compound	symmetry	system	method	remark	result
NaTcO4	I-42m	-	r²SCAN	-	magnetic moment 0.0 μB per atom
Tl2PdSiS4	I4/mcm, #140	-	r2SCAN+rVV10	-	formation energy -0.6 eV per atom
ZrRhPb	P-62m, #189	-	r2SCAN+rVV10	-	formation energy -0.6 eV per atom
TaV3H4	C2/m, #12	-	GGA-PBEsol	-	formation energy -0.2 eV per atom
Cs4Br9Cl3	R3m	-	DD-r2SCANH with spin-orbit coupling	-	excess of the least direct gap over the band gap by DD-r2SCANH 0.07 eV
BaSrCu4Ga2	R-3m, #166	-	r2SCAN+rVV10	-	volume 21 Å³ per atom
Rb2CaO2	Ibam, #72	-	HSE	-	computed band gap 3.5 eV
Gd2Ni3B6	Cmmm, #65	-	PBEsol, quasi-harmonic to first order	-	mean linear thermal expansion at 300 K by PBEsol 7.9 10⁻⁶/K; mean linear thermal expansion from 300 to 1000 K by PBEsol 9.6 10⁻⁶/K; mean Grüneisen parameter at 300 K by PBEsol 1.53; thermal pressure coefficient at 300 K by PBEsol 4.55 MPa/K
Tl2CdThSe4	P2/m, #10	-	r²SCAN	without LO-TO splitting	highest zone-center phonon 177 cm⁻¹
Pb2ZnWO6	I4mm, #107	-	r2SCAN+rVV10	-	magnetic moment 0.0 μB per atom
Cs3Na2GeAs3	P-62m, #189	-	HSE	-	computed least direct gap 1.68 eV
CeIrSb	P63mc	-	r²SCAN	-	magnetic moment 0.0 μB per atom
Mg2Ti3CN4	R-3m, #166	-	r²SCAN	-	density 4.38 g/cm³; energy above competing phases 21 meV/atom; cohesive energy 5.86 eV/atom; states at Fermi level 0.06 per eV per atom
SrAlHO2	Ima2, #46	-	r2SCAN, for one domain at 0 K	-	size of the longitudinal piezoelectric coefficient d along c 15.3 pC/N
HgMoO4	C2/c, #15	-	r²SCAN	-	electronic permittivity 4.95; lowest optical vibration at Γ 64 cm⁻¹; highest vibration at Γ, with the longitudinal shift 960 cm⁻¹
MgPt2Al2	P-3m1, #164	wavelength: 633, thickness: 10	GGA-PBEsol	-	mean absorption of a small sphere in water from 700 to 1350 nm 7.0 μm² per μm³; mean ε2 of the transitions between bands from 800 to 2500 nm 14.6
K2Zn2O3	P21/c	-	r2SCAN+rVV10	-	magnetic moment 0.0 μB per atom
LiB2C2	P-3m1, #164	-	r2SCAN+rVV10	-	density 2.11 g/cm³; energy above competing phases 264 meV/atom; cohesive energy 5.96 eV/atom; states at Fermi level 0.23 per eV per atom
DyWN2	P6_3/mmc, #194	-	r²SCAN	-	density 13.43 g/cm³; energy above competing phases 320 meV/atom; states at Fermi level 0.40 per eV per atom
LaSi3N5	P212121	-	r²SCAN	-	volume 12 Å³ per atom
LaIr3Ga2	P6/mmm, #191	-	r²SCAN	-	density 13.17 g/cm³; energy above competing phases 25 meV/atom; cohesive energy 5.89 eV/atom; states at Fermi level 0.43 per eV per atom
Sc2Zr5Cd9	P4/mmm, #123	-	r2SCAN, from the Fermi surface	-	mean plasma frequency 2.24 eV
Li2BaPb	Pmmn, #59	-	r2SCAN with spin-orbit coupling	-	inversion energy by r2SCAN (negative if inverted) 0.45 eV
LaCuSi	P-6m2, #187	-	r²SCAN	-	phonon-limited resistivity at 300 K along the best direction in r2SCAN 49.04 μΩ cm; ratio of the highest to the lowest resistivity by direction in r2SCAN 3.1; phonon-limited resistivity at 77 K by Ziman's formula in r2SCAN 10.48 μΩ cm; rise of the phonon-limited resistivity with temperature at 300 K in r2SCAN 0.361 % per K; Drude lifetime of the electrons at 300 K in r2SCAN 11.2 fs; plasma energy in r2SCAN 2.63 eV